Computed values

* Sn4CuIr2 (R-3m): r2SCAN optical absorption per unit volume of a small spherical particle in water between 400 and 700 nm 16 μm²/μm³, optical absorption per unit volume of a small spherical particle in water between 700 and 1350 nm 6.0 μm²/μm³
* K2Mo2O5(C2O4)2·2H2O (P21/c): r2SCAN+U+rVV10 avg. Bader vol. (K) 19.2 Å3, avg. Bader vol. (Mo) 9.2 Å3, avg. Bader vol. (H) 1.6 Å3, avg. Bader vol. (C) 5.3 Å3, avg. Bader vol. (O) 16.5 Å3
* Y2Zn5Ge (Cmcm): r2SCAN plasma frequency 3.31 eV, v_F,rms 4.72 ×10⁵ m/s, product of electrical resistivity ρ and carrier mean free path λ 23.6 ×10⁻¹⁶ Ω m², min. plasma freq. 2.03 eV, largest intraband plasma frequency 4.65 eV, resistivity–mean free path product along the best axis 12.5 ×10⁻¹⁶ Ω m²
* CaPt4Sn (F-43m): r2SCAN average Bader charge of Ca 1.43 e, average Bader charge of Pt -0.54 e, average Bader charge of Sn 0.75 e